Simulation summary

a-InZnO (In:Zn = 1:1), O atom (bonded to 3 In and 1 Zn; 2.93 Å from the defect) at an O vacancy (charge +2; the missing O was bonded to 2 In and 2 Zn; nearest metals Zn at 2.1 Å, In at 2.3 Å, Zn at 2.5 Å, In at 3.0 Å and In at 3.6 Å)
functional: r2SCAN
remark: such values missed their lab check; a learned potential made the glass; includes a lasting rearrangement of the glass
¹⁷O quadrupole coupling C_Q (eQV_zz/h): -3.29 MHz
asymmetry parameter of the nuclear quadrupole interaction: 0.62

HF2⁻-mediated Si–O bond scission in the SiO2 model cluster SiF3-OSiH3 in water, 2 further explicit waters, etchant at 1 mol/L, associative path
functional: LC-ωPBE-D3(BJ)/SMD//B3LYP-D4
remark: this method missed its lab check
reactant-complex free energy at 25 °C, referenced to the free reactants: 27.2 kJ/mol
ΔG(INT1, adduct) at 25 °C relative to separated reactants: -15.1 kJ/mol
G(TS2) − G(separated reactants) for the Si–F bond-forming and H-transfer step at 25 °C: 2.5 kJ/mol
ΔG of the second intermediate vs. separated reactants (adduct, 25 °C): -7.0 kJ/mol
free energy of the third transition state (2 hydrogen transfers) relative to the isolated reactants at 25 °C: -3.5 kJ/mol
Gibbs free energy of the third intermediate (adduct) relative to the separated reactants at 25 °C: -36.2 kJ/mol

transfer of one hydrogen atom from N2H4* to the surface, leaving NH2NH*, on Ir(211) initially covered with 1.6 EtCp groups/nm², 1.82 nm² cell
functional: RPBE//rev-vdW-DF2
remark: not checked against measurements
reaction energy with each species adsorbed separately: -0.70 eV

(0001) face of bare cobalt, ordered monolayer of the carboxylic acid C13H23F3O2 (R-COOH → RCOO* + ½ H2, R = 12,12,12-trifluorododecyl)
functional: r²SCAN+rVV10 on rev-vdW-DF2 geometries
remark: this kind of calculation missed its lab check
packing density with the lowest energy per molecule among 3.17, 3.81 and 4.76: 4.76 molecules/nm²